DFT results

## SiH2(NHtBu)2 adsorbed on GaN(0001), with OH on three in four of the top Ga atoms and H2O on the rest, not dissociated, surface concentration 0.95E14 cm-2
r²SCAN+rVV10 results
remark: the slab has an unscreened polarization field; the surface is metastable, as it has a lower form
deformation energy of the surface: 0.11 eV
deformation energy of the adsorbate: 0.16 eV
interaction energy of the deformed adsorbate and surface: -1.11 eV
nonlocal dispersion term of the adsorption energy: -0.61 eV